First-principles data

## Ba3CeS7 in Imm2
strained cells' stresses (r2SCAN+rVV10) results
longitudinal (P-wave) modulus fed into AMSET: 79 GPa

## AlOZr3 in Cmcm, #63
r2SCAN+rVV10 results
average volume per atom: 17 A^3/atom

## AlGeTe3 in R-3
r2SCAN results
electronic dielectric permittivity ε_el (r2SCAN meta-GGA): 10.76

## AsMg2N3 in Cmc21, #36
DD-r2SCANH with spin-orbit coupling results
computed bandgap energy: 5.0 eV

## Al3Tc in Immm, #71, gap: HSE06, wavelength: 365, period: 100, width: 30, height: 200
Meep, on r2SCAN+rVV10 results
remark: a lower bound
wire-grid polarisation extinction ratio for 365 nm light: 67.1 dB

## O3-type NaCrS2 in R-3m
r2SCAN results
elastic shear modulus: 43 GPa
Young's modulus: 107 GPa

## Ho3Mg8 in R-3m, #166
r2SCAN+rVV10, from the optical spectrum results
plasma frequency of the conduction electrons: 3.48 eV

## TiS5 in Cmcm
rev-vdW-DF2 results
density ρ: 2.86 g/cm3
energy relative to competing phases: 69 meV atom⁻¹
density of states at the Fermi energy: 0.01 per eV per atom

## AgMn2O8P2 in P-1, #2
r2SCAN+U results
compression modulus: 78 GPa

## SbTeSe3 in P21/m
r2SCAN+rVV10 results
ρ_0λ: 31.4 10⁻¹⁶ Ω m²
ρλ along the best axis: 21.6 10⁻¹⁶ Ω m²
ρ × λ (worst-case axis): 113.2 10⁻¹⁶ Ω m²
degree of current spin polarization (negative when minority-spin dominated): 0.00 %

## As2Ni4Sm in P42/mnm, #136, (211) surface plane, nonmagnetic calculation
r2SCAN results
work function: 4.1 eV

## AgAlCd2S4 in I-42m, #121
r2SCANh results
computed E_g (direct): 2.51 eV
computed band-gap energy (incl. SOC): 2.45 eV
density ρ: 4.36 g/cm3
energy relative to competing phases: 0 meV atom⁻¹

## HfTaC2 in R-3m
Eliashberg theory (on r2SCAN's linear response, with PBEsol's spin-orbit correction) results
r2SCAN superconducting coherence length in the clean limit, including any spin-orbit correction: 178 nm
λ⟨ω²⟩ (r2SCAN, with any SOC correction): 1235 meV²
Allen–Dynes logarithmic average frequency: 27.8 meV

## Al2CuMn in I4/mmm, #139
r2SCAN results
compression modulus: 109 GPa

## La2SrTe4 in I-42d, #122
HSE06, with r2SCAN's spin-orbit correction results
computed photodiode band gap: 1.64 eV

## Ge7HoRh3 in R-3c, #167, (11-20) surface plane
r2SCAN+rVV10 results
surface energy σ: 1.4 J m-2